Simulation summary

Crystal	Space group	Functional	Magnetic moment [μB per atom]
LaMg2Ni	Cmcm	r²SCAN+rVV10	0.0